First-principles data

Q: What does r2SCAN+rVV10 give for Fm-3m PbTe(111) on Fm-3m ZrO2(111)?
A: The work of separation is 0.290 J/m², the shortest distance across is 2.82 Å and the interface dipole is -0.0466 eV.

Task: estimate the r2SCAN+rVV10 result for Cmcm Sr3Sn2O7(100) on F-43m InP(110), fit 2.
Answer: work of separation 0.554 J/m², shortest distance across 2.21 Å and interface dipole -2.01 eV

Q: What does r2SCAN+rVV10 give for P-3m1 HfSe2(0001) on C2/c Bi2Ti4O11(20-1)?
A: The work of separation is 0.267 J/m², the shortest distance across is 3.09 Å and the interface dipole is -0.175 eV.

Task: estimate the r2SCAN+rVV10 result for the Fm3̄m NaBr(100)/Fm3̄m NaF(100) interface.
Answer: work of separation 0.221 J/m², shortest distance across 2.43 Å and interface dipole 0.548 eV

Q: What does r2SCAN+rVV10 give for the Pm3̄m KMgH₃(110)/F4̄3m TbNiSb(110) interface?
A: The work of separation is 1.48 J/m², the shortest distance across is 1.55 Å and the interface dipole is -0.543 eV.

Q: What does r2SCAN+rVV10 give for a film of Al₃Sc(111) on Zr-terminated Zr₂SnC(0001) (211 MAX structure)?
A: The work of separation is 3.31 J/m², the work of adhesion (at most twice the metal's surface energy) is 3.00 J/m², the contact angle is 0 degrees and the spacing is 2.51 Å.

Q: What does r2SCAN+rVV10 give for the R3m InGaZnO₄(112̄0)/R3̄m Bi₂Te₂Se(0001) interface?
A: The work of separation is 0.414 J/m², the shortest distance across is 3.01 Å and the interface dipole is 0.556 eV.

Q: What does r2SCAN+rVV10 give for the I4₁/amd Sn(100)/R3̄m KPrO₂(0001) interface (remark: this method failed a lab check: work of separation)?
A: The work of separation is 0.283 J/m².

Task: estimate the r2SCAN+rVV10 result for I4/mmm MoSi2(001) on P63/mmc TiSe(10-10).
Answer: work of separation 1.67 J/m², shortest distance across 2.29 Å and contact potential 0.632 eV

Q: What does r2SCAN+rVV10 give for Pnnm FeSe2(101) on F-43m InP(100)?
A: The work of separation is 0.976 J/m², the shortest distance across is 2.43 Å and the interface dipole is 0.611 eV.

Task: estimate the r2SCAN+rVV10 result for C2/m Sr2Ru3O10(100) on P42/mnm GeO2(110) (remark: this method failed a lab check: work of separation).
Answer: work of separation 0.547 J/m²

Q: What does r2SCAN+rVV10 give for I-42d CuAlSe2(110) on P31c Si3N4(10-10)?
A: The work of separation is 1.54 J/m², the shortest distance across is 1.78 Å and the interface dipole is 0.0239 eV.